When Ba2VTeO6 in R-3m is calculated with r2SCAN, the largest spin moment on one atom is 2.550 μB.

When a freestanding sheet of neodymium lanthanum selenide (NdLaSe6) is calculated with r²SCAN+D3(BJ), the largest spin moment on one atom is 3.048 μB.

When CrAuO2 in R-3m (at 10 GPa) is calculated with vdW-DF-cx, the largest spin moment on one atom is 2.808 μB.

When lanthanum iron aluminum oxide (La2FeAlO6) in P4/mmm is calculated with PBE (remark: doubtful), the largest spin moment on one atom is 2.094 μB.

When intermetallic TiCoBi in F-43m (at the lattice parameters of ZrCoBi) is calculated with WC, the largest spin moment on one atom is 0.000 μB.

We ran PBE+U on MnTl2O4 in Fd-3m and found that its largest spin moment on one atom is 4.570 μB.

We ran RPBE on SrCaTiMnO6 in Pmmm (+0.75% (001) biaxial strain) and found that its largest spin moment on one atom is 2.603 μB.

We ran PBE+U on sodium chromium oxide (NaCrO2) in C2/m (+3% biaxial (001) strain at constant perpendicular cell length) and found that its largest spin moment on one atom is 2.852 μB.

We ran PBEsol on tantalum vanadium tungsten oxide (TaV2WO8) in Cmm2 (at the lattice parameters of TaNb2WO8) (remark: doubtful) and found that its largest spin moment on one atom is 1.319 μB.

When TiHf2NbO8 in P2 is calculated with RPBE, the largest spin moment on one atom is 0.476 μB.

When a freestanding sheet of vanadium sulfide (VS2) is calculated with LDA, the largest spin moment on one atom is 0.000 μB.

When manganese gallium fluoride (MnGaF5) in Cmcm is calculated with r2SCAN, the largest spin moment on one atom is 4.640 μB.

When CoPdF4 in Cmmm (on the lattice of CoNiF4) is calculated with PBE, the largest spin moment on one atom is 2.444 μB.

We ran r2SCAN on LaBiFe2O6 in R3 (spins ferromagnetic) and found that its largest spin moment on one atom is 3.925 μB.

We ran PBE+U on intermetallic EuAu4Pb6 in I-42m and found that its largest spin moment on one atom is 6.750 μB.

We ran HSEsol on cesium lithium copper fluoride (CsLiCuF4) in P4/mmm and found that its largest spin moment on one atom is 0.818 μB.

When scandium bismuth iron oxide (ScBi2FeO6) in R3 (+1.5% uniaxial strain parallel to [0001]) is calculated with PBEsol (remark: not the ground state), the largest spin moment on one atom is 3.681 μB, the energy relative to the unstrained cell is 1.061 meV/atom and the uniaxial stress, positive in tension is 1.715 GPa.

When aluminum vanadium oxide (Al2VO5) in I41/amd is calculated with r2SCAN, the largest spin moment on one atom is 0.970 μB.

When sodium iron indium fluoride (Na2FeInF7) in Imma is calculated with r2SCAN, the largest spin moment on one atom is 3.680 μB.

We ran AM05 on scandium iron nitride (Sc5FeN6) in P-3m1 and found that its largest spin moment on one atom is 0.942 μB.

We ran LDA+U on Li3Fe3NiO8 in R-3m and found that its largest spin moment on one atom is 4.155 μB.

When calcite-type MnCO3 (-1% uniaxial strain parallel to [11-20]) is calculated with PBE+U, the largest spin moment on one atom is 4.661 μB. As measured, unstrained MnCO3 (calcite, R-3c) has an ordered moment of 5 μB (for Mn).

We ran r2SCAN on lithium vanadium bismuth oxide (Li2V3BiO8) in C2/c and found that its largest spin moment on one atom is 1.710 μB.

We ran r2SCAN on cobalt rhodium fluoride (CoRhF5) in C2/c and found that its largest spin moment on one atom is 2.760 μB.